Within DFT-r2SCAN, rhombohedral ordered BaMg1.5Zn0.5 (R-3m) is found to have a density of electronic states g(E) within roughly 0.4 eV on either side of the Fermi level of 0.884 states/eV per atom.
Within vdW-DF-cx, the (100) surface plane of tetragonal TiIrAl2 intermetallic (I-4m2) (slab thickness = 7.8 Å) (remark: doubtful: it includes the strain energy of another functional's geometry) is found to have a surface formation energy of 2.22 J m⁻².
A substitutional Zn impurity at the Fe site (ZnFe) in tetragonal Zr3Fe intermetallic (P4/mmm) (1 of 8 replaced) was studied in DFT-HSE06 (remark: doubtful), where its total spin moment ms of the cell equals 6.295 μB.
The (001) surface plane of orthorhombic Ti3Ni intermetallic (Cmcm) (slab thickness = 8.2 Å) was studied in HSE12s, where its theoretical bandgap energy equals 0.00 eV.
Within TASK, a sheet of Mo2S3Te (Pmc21) (3 layers) (remark: doubtful) is found to have an E_vac − EF of 5.99 eV.
tetragonal barium palladium zinc antimonide (BaPdZnSb2) (P4/nmm) was studied in DFT-PBEsol, where its lowest zone-center optical phonon frequency (negative if imaginary) equals 51.09 cm⁻¹.
YAgS2 (P3m1) was studied in DFT-HSE06, where its electron effective mass equals 0.91 m0.
The (110) surface plane of tetragonal AgCuAl3 intermetallic (I4mm) (slab thickness = 5.9 Å) was studied in DFT-PBEsol, where its E_vac − EF equals 4.50 eV.